Formula; Symmetry; System; experiment; Theory; Remark; Result
LiAg3Br4; C2/m; (010) surface, 8.2 Å film; -; PBE; -; CBM depth below vacuum 4.0 eV
SnS; Pnma; (010) surface, 10.0 Å film; SnS (Pnma): ionisation energy 4.71 eV (single crystal, 300 K, XPS); MS2; -; valence band maximum below the vacuum level 5.0 eV
GeC3; P-4m2; -; -; PBE; -; "a-axis length 2.866 Å; c 4.273 Å"
(001)-oriented K2NiF4-type Sr2MnO4 surface; -; film 18.8 angstroms in thickness; -; PBE; not the ground state; "mean NN distance 2.108 Å; slab thickness between the outermost nuclei 16.45 Å; minimum nearest-neighbour distance 1.918 Å"
chalcopyrite MgSnAs2; I-42d, tetragonal; neutral As vacancy, 32-site supercell, all Δμ = 0 relative to the elemental phases; -; PBEsol; doubtful; formation enthalpy 1.7 eV
monoclinic NaOH; P21/m; (010) surface, 6.8 Å film; -; HSE06@PBE; -; valence band maximum below the vacuum level 5.6 eV
(010)-oriented AgSe surface; C2/c, monoclinic; film 4.1 angstroms in thickness; -; PBEsol; doubtful; surface energy per unit area 0.7 J/m2
Mo4S5Te3; P3m1; V substituting for Mo (site 4 of 4), 1 in 16; -; r2SCAN+D3(BJ); doubtful: the moment doesn't fit the electron count, so bands are partly filled on this k-mesh; "cell spin magnetic moment 0.732 μB; highest spin moment of any atom 0.824 μB"
TiNb2TaSi4; Pmm2, orthorhombic; -; -; optB88-vdW; -; DOS within ~0.4 eV of EF 0.509 states/eV per atom
Al3SbAs2; Cmc21, orthorhombic; -; -; r2SCAN; -; calculated band gap 1.8 eV
MgZn5O6; P3m1, trigonal; neutral Mg-on-Zn antisite defect (site 5 of 5), 36 atoms/cell; -; r2SCAN; -; "average nearest-neighbor outward relaxation at the defect site -0.015 Å; maximum host-atom displacement Δr_max 0.021 Å"
CoNiSi4; P4/nmm, tetragonal; -; -; LDA; -; DOS within ~0.4 eV of EF 0.189 states/eV per atom
SrPbHfTiO6; Pmmm, orthorhombic; -; -; PBEsol; -; average distance from Pb to its 12 nearest neighbors 2.843 Å
(001)-oriented Cu2Zn surface; Cmcm, orthorhombic; film 9.2 angstroms in thickness; -; revPBE+D3(BJ); -; electron work function 4.4 eV
AlIn3C2O2; P3m1, trigonal; -; -; PBEsol; -; formation energy -0.2 eV/atom
Hf2Zr2N3; R3m, rhombohedral; O replacing N (next to 3 Hf and 3 Zr), -0.8% biaxial strain in the (0001) plane (indexed on the ordered cell), 1 in 12; -; PBE; doubtful: the average over energy may be far from the value at the Fermi level itself, and can even change the other way; DOS within ~0.4 eV of EF 0.441 states/eV per atom